pristine GaAs(110), etch step (*As)2(*AsH)GaF → the surface without it + GaF(g) (GaF leaving; once the site has reacted with 1 HF), simulation cell of 1.35 nm²; r2SCAN+rVV10; zero-point correction to the reaction energy (to the separated products): -0.07 eV
clean Ge(001)-(2×1) surface, reaction Si2Cl6(g) → SiCl3* + SiCl3* (dissociative adsorption; the two halves go to opposite ends of two neighbouring dimers) at whichever two nearby dimer atoms give the lowest path (bare Ge and bare Ge), A = 2.56 nm² per surface cell; r2SCAN+rVV10; zero-point correction to the reaction energy (from the separated reactants to the product): 0.01 eV
hydroxylated α-Al2O3(0001) with 15.3 bridging OH/nm², reaction O-H* + Mn(iPr-amd)2 → O-Mn(iPr-amd)* + HiPr-amd (first ligand exchange; iPr-amd = N,N'-diisopropylacetamidinato), A = 1.37 nm² per surface cell; r2SCAN+rVV10; zero-point correction to the reaction energy (from the separated reactants to the separated products): 0.01 eV
pristine wurtzite ZnO(10-10), reaction Sn(NMe2)4 → Sn(NMe2)3* + NMe2* (dissociative adsorption), A = 1.34 nm² per surface cell; r2SCAN+rVV10 (remark: charge probably enters the slab's conduction band, so it's sensitive to the k-mesh and method); zero-point correction to the reaction energy (from the separated reactants to the product): -0.04 eV
H-terminated Si(100)-(2×1), one H per dimer atom, etch step Cl(g) → Cl (on its neighbour Si), with the surface's Si-Si parted (the first reaction of Cl• near the Si-Si back bond of (*Si)2(*SiH)SiCl), surface area of 1.18 nm² per cell; r2SCAN+rVV10 (remark: the path was followed in a higher electronic state; without the halogen atom's spin-orbit coupling); zero-point correction to the reaction energy (from the separated reactants to the product): 0.02 eV
Zr2Al2O7 with an amorphous structure, reaction Al-O + HCl → Al-Cl + H-O of one molecule with one Al-O bond, one reaction site chosen for a low transition state: 1.85 Å bond, attacked Al 5-fold coordinated by O, leaving O linked to 1 Al and 3 Zr, making angles of 91°, 101° and 110° with the bond; r2SCAN+rVV10 (remark: a learned potential made the glass; other bonds change too; the molecule falls apart with no barrier; the attacked bond doesn't fully break); zero-point correction to the reaction energy (from the free gas and the empty glass): 0.16 eV
pristine AlN(10-10), etch step *AlBr + HBr(g) → *AlBr-Br + H (on 1 N), where Br is shared with Al (HBr splitting its H-Br bond; once the site has reacted with 1 HBr), simulation cell of 0.93 nm²; r2SCAN+rVV10 (remark: other bonds change too; the product isn't quite the equation's); zero-point correction to the reaction energy (from the separated reactants to the product): 0.15 eV
ZnF2(110) with one added ZnF2 unit, ligand transfer F* + TiCl4 → Cl* + TiFCl3, which hands Cl to the added Zn atom (originally bonded to 5 F), 1.65 nm² cell; r2SCAN+rVV10 (remark: the product has a lower form); zero-point correction to the reaction energy (from the separated reactants to the separated products): -0.01 eV
clean Si(001)-(2×1) surface, reaction Al (adatom) + Si (top layer) → Al (top layer) + Si (adatom) (an adatom's exchange into the top layer), A = 2.36 nm² per surface cell; r2SCAN+rVV10 (remark: its electronic state is in doubt); zero-point correction to the reaction energy: -0.01 eV
monolayer MoS2, with one top S in 16 missing, reaction ZnEt2 → ZnEt* + Et* (dissociative adsorption), A = 1.40 nm² per surface cell; r2SCAN+rVV10 (remark: a structure isn't fully relaxed); zero-point correction to the reaction energy (from the separated reactants to the product): -0.01 eV
Ta(110) surface, no adsorbates or surface termination groups, reaction WCl4* → WCl3* + Cl* (further dissociation; following WCl5 → WCl4* + Cl*; the grafted W is bonded to four Ta of the surface), A = 1.23 nm² per surface cell; r2SCAN+rVV10 (remark: other bonds change too; the starting surface has a lower form); zero-point correction to the reaction energy: 0.01 eV
clean GaSb(110) surface, etch step (*Sb)2(*SbF)GaF → the surface without it + GaF(g) (GaF leaving; once the site has reacted with 1 F2), surface area of 1.58 nm² per cell; r2SCAN+rVV10; zero-point correction to the reaction energy (to the separated products): -0.05 eV
Si52N56H16 model of Si-rich a-SiN:H with 13% hydrogen content, reaction Si-H + H2 → Si-H + H2 of one molecule with one Si-H bond, at one 1.5 Å bond picked for a low transition state, with the attacked Si bonded to 1 H, 1 N and 2 Si, and the leaving H to 1 Si; r2SCAN+rVV10 (remark: the glass is a bond-switching model; an exchange, so it measures only a rearrangement of the glass; the search may have missed a lower form); zero-point correction to the reaction energy (from the free gas and the empty glass, with the by-product removed to the gas): 0.00 eV
clean RuAl(110) surface, etch step CH3Cl(g) → CH3 (on 1 Al and 2 Ru) + Cl (on 2 Ru) (CH3Cl breaking its C-Cl bond), surface area of 1.00 nm² per cell; r2SCAN+rVV10 (remark: its electronic state is in doubt; r2SCAN+rVV10's magnetism here may be an artefact); zero-point correction to the reaction energy (from the separated reactants to the product): -0.08 eV
NH2/NH-terminated β-Si3N4(0001) (6.0 NH2/nm², 6.0 NH/nm²), etch step (*N)SiF3 + SF4(g) → *N(SF3) + SiF4(g) (SF4 breaking the last Si-N back bond; once the site has reacted with 2 HF; the site also has a dative bond), simulation cell of 1.50 nm²; r2SCAN+rVV10 (remark: other bonds change too; the reference surface relaxed to a lower form); zero-point correction to the reaction energy (from the separated reactants to the separated products): -0.03 eV
α-cristobalite SiO2(101) with a single-silanol density of 4.9 nm⁻², reaction O-Zr(C5H5)(NMe2)2* + OH → O-Zr(C5H5)(NMe2)(NMeCH2)* + H2O (hydrogen abstraction by a radical; following O-H* + ZrCp(NMe2)3 → O-Zr(C5H5)(NMe2)2* + HNMe2; the grafted Zr is bonded to one O of the surface), in-plane supercell area of 1.63 nm²; r2SCAN+rVV10; zero-point correction to the reaction energy (from the separated reactants to the separated products): -0.03 eV
otherwise clean Si(001)-(2×1) with rebonded SB step edges, reaction Cl* + H* → HCl(g) (recombinative desorption) at the two atoms of the upper terrace's last dimer (Si-Cl and Ge-H), A = 4.73 nm² per surface cell; r2SCAN+rVV10 (remark: a bare dimer is flat rather than buckled in some state; a structure isn't fully relaxed; other bonds change too; the steps were kept buckled, though a level form with spins is lower in some methods); zero-point correction to the reaction energy (to the separated products): -0.07 eV
Cu(111) surface, no adsorbates or surface termination groups, reaction Cu(acac)2 → Cu(acac)* + acac* (dissociative adsorption), A = 0.88 nm² per surface cell; r2SCAN+rVV10; zero-point correction to the reaction energy (from the separated reactants to the product): -0.06 eV
LaAlO3 with an amorphous structure, reaction La-O + HBr → La-Br + H-O of one molecule with one La-O bond, for a single typical 2.36 Å bond, target La 8-fold coordinated by O, leaving O 4-fold by La at 106°, 106° and 112° to the bond; r2SCAN+rVV10 (remark: a learned potential made the glass; other bonds change too; the molecule falls apart with no barrier; the attacked bond doesn't fully break; includes a lasting rearrangement of the glass); zero-point correction to the reaction energy (from the free gas and the empty glass): 0.16 eV
otherwise hydrogen-covered germanium (110) surface, reaction Br* + H* → HBr(g) (recombinative desorption) at two top atoms that face each other across a trough (Ge-Br and Sn-H), A = 1.36 nm² per surface cell; r2SCAN+rVV10; zero-point correction to the reaction energy (to the separated products): -0.05 eV
fully hydrogen-covered diamond(111), a single H on each outermost C, etch step (*C)2CH2 + H(g) → (*C)CH3 + *C• (H• breaking the C-C back bond; once the site has reacted with 1 H2), surface area of 0.88 nm² per cell; r2SCAN+rVV10 (remark: its electronic state is in doubt); zero-point correction to the reaction energy (from the separated reactants to the product): 0.24 eV
Zn2SiO4 with an amorphous structure, reaction Zn-O + CH3OH → Zn-OCH3 + H-O of one molecule with one Zn-O bond, a single bond of length 3.34 Å selected for low TS energy, target Zn bound to 3 O, departing O bound to 1 Si plus 2 Zn at 65°, 113° and 139° from the bond; r2SCAN+rVV10 (remark: a learned potential made the glass; other bonds change too; the molecule splits at another bond first; the attacked bond doesn't fully break; counted from a lower form of the glass); zero-point correction to the reaction energy (from the free gas and the empty glass): 0.08 eV
clean InAs(110) surface, etch step (*AsF)(*F)2InF → the surface without it + InF3(g) (InF3 leaving; once the site has reacted with 3 F2), surface area of 1.57 nm² per cell; r2SCAN+rVV10; zero-point correction to the reaction energy (to the separated products): -0.03 eV
MgF2(110), ligand transfer F* + SiCl4 → Cl* + SiFCl3, which hands Cl to a top Mg atom (originally bonded to 5 F), 1.58 nm² cell; r2SCAN+rVV10 (remark: the ligand ends on another atom); zero-point correction to the reaction energy (from the separated reactants to the separated products): 0.01 eV